trigonal Ca4 N5 Sc3 (P$\bar{3}$m1); DFT-r2SCAN; shear modulus: 24 GPa; Young's modulus: 64 GPa
trigonal B1 Co1 O3 (P$\bar{3}$1c); DFT-r2SCAN; lattice thermal conductivity in its best direction at 300 K by the Boltzmann equation in r2SCAN: 54.42 W/(m K)